Cu2ZrP2 in P-3m1, (0001) surface, 6.1 Å film / GGA-PBEsol / electron work function 4.39 eV